Simulation summary

| compound | space group | system | method | remark | result | lab value |
|---|---|---|---|---|---|---|
| MnAu2Zn | - | (110) film, about 9 Å thick, with Ag for the outermost Au | HSE | - | vacuum work function 4.38 eV | - |
| χ-Co3W | - | point defect Bi_Co, site fraction 1/18 | r²SCAN | - | mean density of states in a window of roughly ±0.4 eV centred on EF 0.673 states/eV per atom; spin polarization near EF 8.89 %; cell spin magnetic moment 10.02 μB; maximum local spin moment 1.091 μB | - |
| Ni5PdFe4(110) | Pmmm | thickness t = 4.1 Å | HSE | - | calculated Eg 0.00 eV | - |
| ZnCdMgTe3 | - | slab model of the (010) surface, roughly 9 angstroms thick, using the ordered phase's crystallographic axes, outermost tellurium atoms replaced by selenium | HSE | - | calculated direct gap Eg,dir 2.496 eV | - |
| In5NP3As(010) | Cm | thickness t = 8.1 Å | GGA-PBEsol | - | E_surf 0.62 J/m² | - |
| Mn2Fe3Ni2 | C2/m | (100) surface, 4.9 Å film | DFT-LDA | not the ground state | total magnetic moment per atom 1.09 μB/atom | - |
| Ga2Pd4ScMg(10-10) | R-3m | thickness t = 6.4 Å | GGA-PBEsol | - | E_surf 1.48 J/m² | - |
| CoMn8(100) | I4/mmm | thickness t = 11.0 Å | GGA-PBEsol | doubtful | spin polarization near EF -4.81 %; maximum local spin moment 2.835 μB | - |
| Ir3Si | I4/mcm | point defect Sc_Ir (13-fold site), site fraction 1/24 | GGA-PBEsol | - | mean density of states in a window of roughly ±0.4 eV centred on EF 0.587 states/eV per atom | - |
| Cu4AuAgI4Br4 | Imm2 | - | optB86b-vdW | - | mean density of states in a window of roughly ±0.4 eV centred on EF 0.798 states/eV per atom | - |
| Ni2LaMgP2 | P-3m1 | point defect Zn_Mg, site fraction 1/4 | DFT-LDA | - | mean density of states in a window of roughly ±0.4 eV centred on EF 0.466 states/eV per atom | - |
| AlIn2As3 | C2221 | point defect Si_As (next to 2 Al and 2 In), site fraction 1/12 | rev-vdW-DF2 | - | substitution energy E_sub 1.62 eV | - |
| Sr | Im-3m | (111) surface, 10.8 Å film | GGA-PBEsol | - | E_surf 0.47 J/m² | - |
| HgCdCs4Te4 | I222 | - | r²SCAN | doubtful | conduction-band effective mass 0.38 m₀ | - |
| Ru2Al3 | I4/mmm | As substituting for Ru, 25% As | vdW-DF2 | - | mean density of states in a window of roughly ±0.4 eV centred on EF 0.237 states/eV per atom | - |
| cubic BaZrO3 | Pm-3m | neutral Ar interstitial, 40-atom cell | HSE | - | calculated largest eigenvalue gap in the neighborhood of the Fermi level 4.216 eV; calculated E_gap (HOMO-LUMO) 4.216 eV | undoped BaZrO3 (cubic perovskite, Pm-3m): band gap 5.3 eV |
| ordered CoIn0.2Al0.8(101) | P4/mmm | thickness t = 5.6 Å | HSE | - | mean density of states in a window of roughly ±0.2 eV centred on EF 0.253 states/eV per atom; spin polarization near EF -19.78 %; maximum local spin moment 1.867 μB | - |
| wurtz-stannite Cu2MgSiSe4 | - | point defect Bi_Si, site fraction 1/4 | PET-OMat-S (machine-learned potential) | - | substitution energy E_sub 1.25 eV | - |
| Sn4PtIr(101) | P4/mmm | thickness t = 14.8 Å | vdW-DF-cx | doubtful: it includes the strain energy of another functional's geometry | E_surf 0.88 J/m² | - |
| BiPt2Y2(100) | P4/mbm | thickness t = 3.9 Å | r²SCAN | - | mean density of states in a window of roughly ±0.2 eV centred on EF 0.210 states/eV per atom | - |
| Ga5CuCo4(110) | P4/mmm | thickness t = 8.0 Å | r²SCAN | doubtful | spin polarization near EF -25.76 % | - |
| NiCo2Fe5 | I4/mmm | point defect V_Fe^0 (next to 8 Fe), 32-atom host supercell | r²SCAN | - | avg. 1NN radial relaxation around the defect (+ outward, − inward) -0.071 Å; displacement d_max of the most displaced host atom 0.071 Å | - |
| WTi3 | Cmcm | - | vdW-DF-cx | doubtful: it includes the strain energy of another functional's geometry | formation enthalpy 0.05 eV per atom | - |
| InZn2La2(100) | P4/mbm | thickness t = 10.8 Å | r²SCAN | - | vacuum work function 2.76 eV | - |
| PtLa2As(001) | Cmcm | thickness t = 8.7 Å | GGA-PBEsol | - | E_surf 1.16 J/m² | - |
| A15 Mo3Ge | - | point defect Au_Mo, site fraction 1/24 | HSE | - | mean density of states in a window of roughly ±0.4 eV centred on EF 0.423 states/eV per atom | - |
| iron monoboride(001) | Pnma | thickness t = 7.9 Å | r²SCAN | - | calculated Eg 0.00 eV | bulk FeB (Pnma): band gap 0 eV (a metal, no gap) |
| Fe2YLaCGe2 | Cm | - | PET-OMat-S (machine-learned potential) | - | formation enthalpy -0.59 eV per atom | - |
| 1T-vanadium diselenide | - | point defect I_Se, site fraction 1/18 | PET-OMat-S (machine-learned potential) | doubtful: it includes the strain energy of another functional's geometry | substitution energy E_sub 0.06 eV | - |
| TaW2Mo | Immm | (010) surface, 8.9 Å film | GGA-PBEsol | - | vacuum work function 4.70 eV | - |
| thallium hexafluorogermanate | Fm-3m | point defect O_F, site fraction 1/24 | GGA-PBEsol | - | substitution energy E_sub 3.50 eV | - |
| Cs2VF4 | I4/mmm | - | r2SCAN+D3(BJ)-ATM | not the ground state | maximum local spin moment 2.426 μB | - |